When CdAs2 (I4122) is calculated with HSE06 with spin-orbit coupling, the energy gap Eg from HSE06 with spin-orbit interaction is 0.86 eV.

We ran HSE06 with spin-orbit coupling on In2SnSe (I-42d, #122) and found that its energy gap Eg from HSE06 with spin-orbit interaction is 0.17 eV and its signed inversion gap at the HSE06 level (positive if normal, negative if inverted) is 0.17 eV.

We ran HSE06 with spin-orbit coupling on SnTe5 (P2/m, #10) and found that its energy gap Eg from HSE06 with spin-orbit interaction is 0.00 eV and its topological bandgap Eg,topo (HSE06) is 0.00 eV.

When Bi2GeTe4 (R-3m, #166) is calculated with HSE06 with spin-orbit coupling, the energy gap Eg from HSE06 with spin-orbit interaction is 0.12 eV and the signed inversion gap at the HSE06 level (positive if normal, negative if inverted) is 0.12 eV.